Crystal & Space group & Method & Compression modulus [GPa] \\
\hline
CdZrNi2 & P4/mmm & GAM & 102 \\
La$_2$Ni$_3$Ga & P$\bar{6}$m2, no. 187 & DFT-PBEsol & 89 \\
VNiSi & Imma & DFT-PBEsol & 228 \\
ZnInGaSe$_2$STe & P1, no. 1 & DFT-PBEsol & 37 \\
Nb$_4$B$_2$SnSb & P$\bar{6}$m2, no. 187 & DFT-PBEsol & 168 \\
ordered Al$_{0.25}$In$_{0.75}$Te & Pm$\bar{3}$m, no. 221 & DFT-PBEsol & 53 \\
RuAl$_5$ & P$\bar{6}$2m, no. 189 & DFT-PBEsol & 129 \\
La2Rh & P-3m1 & PET-OMat-S (machine-learned potential) & 21 \\
MoRuSi & I4mm, no. 107 & DFT-PBEsol & 277 \\
Ta4WRu & P4/mmm & MACE-MPA-0 (machine-learned potential) & 286 \\
VRu$_2$Zn & P4/mmm, no. 123 & MACE-MPA-0 (machine-learned potential) & 228 \\
Ru$_5$NiAl$_6$ & P4/mmm, no. 123 & DFT-PBEsol & 210 \\
KLaO$_2$ & P6$_3$/mmc, no. 194 & DFT-PBEsol & 70 \\
Ti$_2$VAg & P4$_2$/mmc, no. 131 & PET-MAD-S 1.6 (machine-learned potential) & 130 \\
Ru$_2$CoAl$_4$ & R$\bar{3}$m, no. 166 & DFT-PBEsol & 167 \\
MgHfIrRh & F$\bar{4}$3m, no. 216 & HISS & 197 \\